PBEsol+DMFT run on Br1 I2 Ti1 (Ama2), +2% uniaxial strain along [010] finished: largest lasting moment of a d shell in the paramagnet = 0.854 μB, largest instantaneous moment of a d shell = 1.540 μB, mass enhancement of the quasiparticles = 2.201
r2SCAN run on NbNi2 (Immm), +1.2% shear strain between [001] and [100] finished: mean distance to the nearest neighbour = 2.562 Å, shortest distance from Ni to its first shell of neighbours = 2.549 Å, longest distance from Ni to its first shell of neighbours = 2.755 Å
PBEsol+DMFT run on Co2 Ta1 Ti1 (P4/mmm), -3% uniaxial strain along [001] finished: computed band gap = 0.00 eV
r2SCAN run on Pb3CdS2Se2 (R3m), -1.5% biaxial strain in the (11-20) plane (remark: doubtful) finished: electron effective mass = 0.18 electron masses
r2SCAN run on Ga1 Pt1 Ti4 (I422) finished: volume = 16.7 Å³ per atom
r²SCAN+D4 run on C7H7ClO4 (P-1), +4.5% biaxial strain in the (010) plane, other dimensions held finished: computed smallest direct gap = 3.161 eV
HSE06 run on Ge2 Ru4 Si2 Ti1 Zr2 (Immm) finished: volume = 15.5 Å³ per atom
rMS-RPBEl run on Ba3 O1 Si1 (Pm-3m) finished: volume = 31.5 Å³ per atom